First-principles data

Antimony incorporated on the phosphorus sublattice (Sb_P) in tetragonal Na3PSe4 (sodium tetraselenophosphate) (P-421c) (1 in 4) was studied in AM05 (remark: doubtful: it includes the strain energy of another functional's geometry), where its substitution energy equals 0.46 eV.
Within PET-OMat-S+D3(BJ) (machine-learned potential), rhombohedral BiSbSeTe2 (R3m) is found to have a bulk modulus of 44 GPa.
Within DFT (LDA), a (100) slab of orthorhombic TaRe (Cmmm) (6.3 Å film) is found to have a density of states within about 0.2 eV of the Fermi level of 0.849 states/eV per atom.
Within MACE-MPA-0 (machine-learned potential), monoclinic Pb6S5Se (P2/m) is found to have a volume of 27.8 Å³ per atom.
Within PET-OMat-S (machine-learned potential), tetragonal Cs2PbCdBr5Cl (P4/mmm) is found to have a volume of 38.5 Å³ per atom.
Within DFT-r2SCAN, cubic Te (tellurium) (Pm-3m) is found to have a density of states within about 0.4 eV of the Fermi level of 0.579 states/eV per atom.
In substituting for Ti (6-fold site) in Pb3ZrTi2O9 (Pm) (1 in 4) was studied in AM05, where its calculated widest gap near the Fermi level equals 2.393 eV and its calculated gap between filled and empty levels equals 0.000 eV.
Within DFT-r2SCAN, Ta2NbWMo2 (Cmm2) is found to have a density of states within about 0.4 eV of the Fermi level of 0.674 states/eV per atom.